Calculated properties

compound & system & functional & remark & shortest bond length Al-N [Å] & longest bond length Al-N [Å] & bond length Al-Al (to the adsorbate) [Å] \\
\hline
AlN(10-10) (clean surface) & surface Al atom (bonded to 4 N, and to Al of the adsorbate; 1.0 Å below the adsorbate-free surface's top heavy atom) beside reacted AlMe2Cl (split into CH3AlCl (on Al and N) and CH3 (on Al)), surface coverage 1.08 nm⁻² & r2SCAN+rVV10 & other products may be lower & 1.82 & 1.92 & 2.50 \\